Computed values

| compound | symmetry | case | method | remark | result |
|---|---|---|---|---|---|
| alpha-Al2O3 | R-3c | vanadium (V, which isn't a vacancy) on Al's site, in its lowest form at each charge | hybrid DFT (HSE06) | the supercell may bias an open shell's anisotropy; not checked against measurements | change in formation energy at a hydrostatic volume change of -1.5% (charge +1, Fermi level at the valence band top) 75 meV; change in formation energy at a hydrostatic volume change of +1.5% (charge +1, Fermi level at the valence band top) -72 meV; change in formation energy at -2% biaxial strain in the (001) plane (charge +1, Fermi level at the valence band top) 202 meV; change in formation energy at +2% biaxial strain in the (001) plane (charge +1, Fermi level at the valence band top) 17 meV; change in formation energy at -1% strain under uniaxial stress along [100] in the most favourable orientation (charge +1, Fermi level at the valence band top) 18 meV; change in formation energy at +1% strain under uniaxial stress along [100] in the most favourable orientation (charge +1, Fermi level at the valence band top) -12 meV |
| amorphous In2O3 | - | O atom (neighbours In at 2.04 Å (which has 4 O), In at 2.10 Å (5 O), In at 2.10 Å (6 O); 2.86 Å from the defect) at an O vacancy holding one H (charge +1; as H on metal; the missing O was bonded to 4 In; nearest metals In at 2.0 Å, In at 2.3 Å, In at 2.4 Å, In at 2.8 Å and In at 4.0 Å) | r²SCAN ΔSCF | not checked against measurements; a learned potential made the glass; without the cell's charged background, about 0.2 eV higher per unit of positive charge | core-level O 1s binding-energy shift (relative to its element's mean in the defect-free film) -0.04 eV |
| α-cristobalite SiO2(101) with 4.9 Q3 silanols (single Si-OH) per nm² | - | reaction O-Ti(C5Me5)(OMe)2* + O3 → O-Ti(OMe)2(C5Me5O3)* (oxidant's insertion; following O-H* + Ti(C5Me5)(OMe)3 → O-Ti(C5Me5)(OMe)2* + MeOH; the grafted Ti is bonded to one O of the surface), slab model with a 1.63 nm² lateral cell | transition-state theory on RPBE//r²SCAN+rVV10 | not checked against measurements; one determinant describes ozone poorly; this method's largest rise lies between other states | log10 of the rate of crossing the barrier in s⁻¹ (from the gas at 1 Torr, per free site, 100 °C) -7.3; log10 of the rate of crossing the barrier in s⁻¹ (from the gas at 1 Torr, per free site, 200 °C) -5.4; log10 of the rate of crossing the barrier in s⁻¹ (from the gas at 1 Torr, per free site, 300 °C) -4.2; log10 of the rate of crossing the barrier in s⁻¹ (from the gas at 1 Torr, per free site, 400 °C) -3.3 |
| uncharged aqueous species [LaF2(OH)(H2O)4] | - | capped octahedral, singlet | B3LYP-D4/C-PCM with 12 explicit outer waters | - | mean bond length from La to F 2.409 Å; mean bond length from La to hydroxide 2.446 Å; mean bond length from La to water 2.677 Å; number of hydrogen bonds donated to the outer waters 7; number of hydrogen bonds accepted from the outer waters 9 |
| dissociation of adsorbed Ni(CH2CHCH2)2 into adsorbed Ni(CH2CHCH2)(CH2CHCH) and H on the Ni-covered, Si-terminated NiSi2(111) surface (15.6 Ni nm⁻²) | - | slab area 1.15 × 10⁻¹⁴ cm² per cell | optB88-vdW//rev-vdW-DF2 | the same calculation in rev-vdW-DF2 missed its lab check on clean surfaces' barriers; an adsorbed state may be short-lived; the barrier may be too low, as DFT didn't follow the whole path | activation barrier from the adsorbed reactant 0.56 eV |
| zinc-blende GaP | F-43m | As dopant on a Ga site (As_{Ga}), net charge +2 e | DFT (r2SCAN) | such values missed their lab check, which had only other elements; metastable, as the same atoms form a lower defect; one k-point can split like atoms by about 0.3 eV | initial-state P 2p binding-energy shift from the perfect crystal (mean over 4 atoms 2.4 Å from the defect's centre) 1.50 eV; initial-state Ga 2p binding-energy shift from the perfect crystal (mean over 11 atoms 3.9 Å from the defect's centre) 0.67 eV |
| amorphous InZnO_x (In/Zn = 1/2) | - | O atom (bonded to 3 In; 3.17 Å from the defect) at an O vacancy holding two H (charge +2; as one H on metal and a hydroxyl; the missing O was bonded to 2 In and 2 Zn; nearest metals Zn at 1.9 Å, In at 2.4 Å, Zn at 2.7 Å, In at 2.7 Å and Zn at 3.1 Å) | LAK on r²SCAN geometries | such values missed their lab check; a learned potential made the glass | quadrupole coupling C_Q of ¹⁷O 4.05 MHz |
| initially unpassivated ZrN(100) with chlorine adsorbed to an areal density of 19.1 atoms/nm² | - | reaction Cl(g) → Cl(surface), periodic surface cell, 0.84 nm² in area | r²SCAN+rVV10 | not checked against measurements; a rebuilt layer, which a real surface needn't reach; its electronic state is in doubt; the slab may be too thin | mean reaction energy (from zero up to this coverage) -3.81 eV |
| MgO | Fm-3m | Mn migration by the interstitial mechanism, path: the lowest for long-range travel, charge +2 | hybrid DFT (HSE06) | not checked against measurements | migration barrier 0.63 eV |
| elementary step SiH3N(CH3)2* → SiH2N(CH3)2* + H* on CoSi(100) (Co/Si termination, Si precoverage 13.7 nm⁻²) | - | slab area 1.17 × 10⁻¹⁴ cm² per cell | optB88-vdW//rev-vdW-DF2 | the same calculation in rev-vdW-DF2 missed its lab check on clean surfaces' barriers; it binds differently on the clean surface | energy of the transition state less that on the clean surface, both relative to the gas 1.77 eV |
| CH3CH(CH3)NCCH3* on Al/Cu-terminated θ-CuAl2(101) | - | - | rev-vdW-DF2 | this method missed its lab check | formation energy (against CH4(g), NH3(g) and H2(g)) 3.54 eV |
| rutile GeO2 | P42/mnm | Zn dopant on a Ge site (Zn_{Ge}), charge 0, spin 1, about Cs symmetry, nucleus: O with 2 Ge at 1.83 Å and 1 Zn at 1.98 Å, 2.81 Å from the atom with the most spin, mean of 2 alike | DD-PBE0 on HSE06 geometries | - | isotropic ¹⁷O hyperfine coupling a -9.42 MHz; axial ¹⁷O hyperfine coupling b (A∥ = a + 2b) -5.47 MHz; quadrupole coupling eQVzz/h of ¹⁷O 7.65 MHz; net spin on the atom (in its Voronoi cell) 0.068 electrons |
| In-Ga-Zn oxide (amorphous, 2:3:1 metal atomic ratio) | - | O atom (bonded to 2 Ga and 1 Zn; 3.16 Å from the defect) at an O vacancy (charge +2; the missing O was bonded to 1 In, 2 Ga and 1 Zn; nearest metals Zn at 2.2 Å, Ga at 2.3 Å, Ga at 2.3 Å, In at 2.5 Å and Ga at 3.3 Å) | DFT (r2SCAN) | such values missed their lab check; a learned potential made the glass; includes a lasting rearrangement of the glass | quadrupole coupling C_Q of ¹⁷O 5.54 MHz; field-gradient asymmetry η 0.36 |
| ZrBr4 adsorbed on Al-terminated D023-ZrAl3(110) | - | - | r²SCAN+rVV10//rev-vdW-DF2 | the same calculation in rev-vdW-DF2 missed its lab check | adsorption energy (negative if bound) -2.67 eV; formation energy (against Zr(s), HBr(g) and H2(g)) -8.59 eV |
| amorphous InZnO_x (In/Zn = 1/5) | - | O atom (bonded to 1 In and 3 Zn; 2.85 Å from the defect) at an O vacancy holding two H (charge 0; as two H on metals; the missing O was bonded to 2 In and 2 Zn; nearest metals Zn at 2.1 Å, Zn at 2.1 Å, In at 2.2 Å, In at 2.8 Å and Zn at 3.2 Å) | HSE06 on r²SCAN geometries | such values missed their lab check; a learned potential made the glass | quadrupole coupling C_Q of ¹⁷O -2.22 MHz |
| adlayer of Cp on Al-terminated Ni2Al3(10-11) | - | slab area 1.93 × 10⁻¹⁴ cm² per cell | rev-vdW-DF2 | at best metastable in rev-vdW-DF2; a forced packing, past saturation | work function (6.2 per nm²) 3.85 eV; mean Bader charge per adsorbate (6.2 per nm²) -0.76 e |
| hexagonal La2O3 | - | Mg dopant on a La site (Mg_{La}) | DD-RSH-CAM | a further charge may be stable; this method missed its lab check | highest stable charge 2 e; lowest stable charge -1 e |
| diamond cubic Si | Fd-3m | In–Sn complex (In_{Si}–Sn_{Si}), overall spin moment 1 μB when the defect charge is 0, 0 μB when it is -1 | HISS | the pair isn't bound at some charges; such values missed their lab check | relaxation energy (charge 0, from the geometry of charge -1) 0.16 eV; Huang Rhys factor (charge 0, from the geometry of charge -1) 7.1; effective phonon energy (charge 0, along the 0/-1 configuration coordinate) 22 meV; relaxation energy (charge -1, from the geometry of charge 0) 0.18 eV; Huang Rhys factor (charge -1, from the geometry of charge 0) 7.1; effective phonon energy (charge -1, along the 0/-1 configuration coordinate) 26 meV |
| TiCp(NMe2)3 adsorbed on bare C54-TiSi2(001) | - | 0.64 intact molecules per nm² | r²SCAN+rVV10 | partly dissociated, with a bond stretched by over 18%; the thin slab distorts; the surface is metastable, as it has a lower form; at best metastable, as a reacted form is lower in r2SCAN+rVV10; a bond of the surface opens; some Bader basins are ill defined | net Bader charge on the adsorbate -0.33 e |
| orthorhombic Hf0.5Zr0.5O2(100) film on an amorphous SiO2 substrate | - | O atom (bonded to 1 H at 0.96 Å and 1 Si at 1.65 Å with an angle of 115°; bonded to the added H; 1.3 Å into the amorphous SiO2 from the interface) at interstitial H (charge +1; 2.1 Å into the amorphous SiO2 from the interface) in a stack | PBEsol ΔSCF on HSE06 geometries | atoms' shifts narrowly missed their lab check; one small model of the interface; the alloy is an ordered stand-in | core-level O 1s binding-energy shift (relative to the same atom without the defect) 2.31 eV; initial-state part of the O 1s shift (relative to the same atom without the defect) 1.37 eV; final-state (screening) part of the O 1s shift (relative to the same atom without the defect) 0.94 eV |
| Mg-doped AlP (F-43m, 7.6×10²⁰ cm⁻³, 3.12% of Al sites substituted) | - | without spin-orbit coupling, periodic arrangement of neutral dopant atoms, undoped bulk r2SCAN cell dimensions | LAK on r²SCAN geometries | not checked against measurements | Fermi level below the valence band edge (undoped host with as many holes in jellium) 0.128 eV |
| gaseous RhCl(PF3)2 | - | name: chlorobis(trifluorophosphine)rhodium | binary-encounter-Bethe (BEB) theory on G0W0 levels//ωB97X-D3(BJ) | not checked against measurements | total electron-impact ionization cross section at 70 eV 20.4 Å²; total electron-impact ionization cross section at 100 eV 20.9 Å²; total electron-impact ionization cross section at 200 eV 18.0 Å²; total electron-impact ionization cross section at 500 eV 11.4 Å²; total electron-impact ionization cross section at 1000 eV 7.13 Å² |
| gas-phase dissociation La(NH2)(NEtMe)2⁻ → La(NEtMe)2 + NH2⁻ | - | - | ωB97M-V//ωB97X-D3(BJ) | not checked against measurements | dissociation energy at 0 K 3.67 eV |
| bare Mo(110) surface | - | band of the bend of CH bonded to two C and two Mo (mixed with the C-C stretch of CH bonded to two C and Mo; the highest in wavenumber of 7 such; one mode per cell) at the reacting site before the step C5H5* → C5H4* + H* (earlier: Cp is adsorbed alone), computational cell 1.1 nm² in area | r²SCAN+rVV10 | not checked against measurements | infrared intensity (per cell, field normal to the surface) 0.0 km/mol |